Computed values

compound  case  theory  remark  orders of magnitude by which uptake on W(110) is faster than on SiO₂ at 250 °C
W(110) (clean) vs. a-SiO₂ (4.1 OH nm⁻²)  initial uptake of WCl5 after the inhibitor (dimethylamino)trimethylsilane (100 Pa; a full layer wherever it stays), p_precursor = 10 Pa  transition-state theory on optB88-vdW//r2SCAN+rVV10 (no better than guessing on published processes)  r2SCAN+rVV10 missed its lab check on sticking probabilities; first steps on ideal surfaces, not a film's selectivity; one patch of a glass that a learned potential made; the slab has a lower form; this approach missed its lab check on selectivity; uptake on W(110) may be too high  16.3